According to r2SCAN, Ge3Ru2Y3 [Cmcm] has an energy of formation of -0.85 eV/atom.